Simulation summary

| crystal | symmetry | functional | ratio of absorption cross-section to particle volume for a small sphere suspended in water at wavelengths of 400 to 700 nm [μm²/μm³] | ratio of absorption cross-section to particle volume for a small sphere suspended in water at wavelengths of 700 to 1350 nm [μm²/μm³] |
|---|---|---|---|---|
| cubic Cu2CoO4 | Fd-3m | r2SCAN+U | 19 | 2.0 |
| Sc2Ni2Pd | P4/mbm | r2SCAN | 17 | 4.8 |
| ScRhGe | P4/nmm | r2SCAN | 13 | 6.9 |
| orthorhombic Rh6CuIn5 | Cmmm | r2SCAN | 18 | 5.6 |
| BaCaIn2Sn2 | P-3m1 | r2SCAN | 12 | 6.3 |
| tetragonal W2RhIr9 | P4/mmm | r2SCAN | 7.6 | 2.5 |
| CaLaCu2 | P21/m | r2SCAN | 29 | 5.6 |
| trigonal Ti8Sn4ON3 | P-3m1 | r2SCAN | 18 | 5.7 |
| orthorhombic Sr2RhPt | Amm2 | r2SCAN | 15 | 7.6 |
| Sc3Au4Zn2 | C2/m | r2SCAN | 19 | 6.2 |
| La6Sb2PSe3 | C2/m | r2SCAN+rVV10 | 10 | 18 |
| rhombohedral Pd3AuSb8 | R-3 | r2SCAN | 9.3 | 2.8 |
| Cr3IrN | Pm-3m | r2SCAN | 11 | 4.5 |
| rhombohedral NaPtF6 | R-3 | r2SCAN | 11 | 0.02 |
| C14 CaAl2 | P63/mmc | r2SCAN | 16 | 4.9 |
| tetragonal Sc4PtGa3 | P4/mmm | r2SCAN | 16 | 3.9 |
| orthorhombic Ni5Ge3 | Cmmm | r2SCAN | 18 | 6.1 |
| orthorhombic BaSrAgAu | Amm2 | r2SCAN | 38 | 8.7 |
| tetragonal Sc5IrGa4 | P4/mmm | r2SCAN | 14 | 3.4 |
| orthorhombic Ta5VW6 | Immm | r2SCAN | 13 | 4.8 |
| tetragonal TiVCrFe | P4mm | r2SCAN | 9.4 | 4.5 |
| monoclinic PdAsSe4 | P2/m | r2SCAN+rVV10 | 11 | 4.6 |
| tetragonal ScPt9Al2 | P4/mmm | r2SCAN | 8.9 | 4.5 |
| tetragonal Sc3RuCu2 | P4/mmm | r2SCAN | 21 | 7.9 |
| monoclinic TaW4Mo | P21/m | r2SCAN | 11 | 4.3 |
| Hf2Zr7 | P-62m | r2SCAN | 12 | 4.0 |
| rhombohedral AlB | R3m | r2SCAN | 9.0 | 2.3 |
| rock-salt mercury telluride | - | r2SCAN+rVV10 | 8.1 | 8.9 |
| γ''-NbNi3 | I4/mmm | r2SCAN | 7.1 | 2.8 |
| tetragonal Sc5Mg2Ni2Cu | P4/mbm | r2SCAN | 22 | 6.4 |
| monoclinic AuInP2 | C2/m | r2SCAN | 18 | 6.0 |
| tetragonal YZrGe | P4/nmm | r2SCAN | 14 | 6.5 |